DFT results

When ScTiO (P4/nmm) (element: Ti) is calculated with r²SCAN, initial state alone, the mean initial-state estimate of the Ti 2p3/2 binding energy is 453.18 eV and the range of the initial-state estimates of Ti 2p3/2 over the sites is 0.00 eV.